compound & case & functional & remark & d(C–H) [Å] & minimum C–F bond length [Å] & maximum C–F bond length [Å] & C–C bond length to the surface [Å] & height above the topmost non-hydrogen atom of the adsorbate-free surface [Å] \\
\hline
amorphous SiO2 surface at a coverage of 4.1 Si-CH3 groups per nm² & C atom (in CHF2; bonded to H and 2 F, and to C of the surface) of reacted CF2 (turned into CHF2 (with H from the slab, on C)), adsorbed at an areal density of 0.69/nm² & r2SCAN+rVV10 & one small patch, and a learned potential made the glass; other products may be lower & 1.09 & 1.37 & 1.38 & 1.50 & 0.0 \\